Within r2SCAN, HfSn₂O₆ in P-3m1 is found to have a computed direct gap Eg,dir of 2.859 eV.

Within GW (G0W0 from PBE), PbGeO₂ in Cmc2₁ is found to have a computed direct gap Eg,dir of 2.026 eV.